a single Hf adatom on bare β-Mo2N(001) by rev-vdW-DF2 -> nearest-neighbour distance to N at the saddle point for the most facile hop 2.47 angstrom, adatom z coordinate at the saddle point of the easiest hop, with the clean surface's topmost atom at z = 0 1.64 angstrom, Bader charge at the saddle point of the lowest-barrier hop 0.71 e, size of the adatom's Hirshfeld spin moment at the activated state of the easiest hop 0.00 Bohr magnetons